Computed values

GaGe5 (P-6m2, no. 187) was studied in HSE12s, where its density of states within about 0.2 eV of the Fermi level equals 0.436 states/eV per atom.